DFT results

Q: What does revPBE give for Hf4NbN5 (I4/mmm, tetragonal) (+1.2% equibiaxial strain in (100)) (remark: doubtful)?
A: The average DOS within approximately ±0.2 eV of the Fermi level is 0.335 states/eV per atom.

Task: estimate the DFT-PBE result for W3Mo5N8 (Cm) (+0.5% uniaxial strain along [001]).
Answer: average DOS within approximately ±0.4 eV of the Fermi level 0.405 states/eV per atom, strain energy Es 0.323 meV/atom and uniaxial stress (tension positive) 2.731 GPa